formula, symmetry, case, functional, theoretical band gap [eV]
ordered In₀.₆Ga₀.₄As, #160, under biaxial strain of +0.8% in the (112̄0) plane, DFT (LDA), 0.00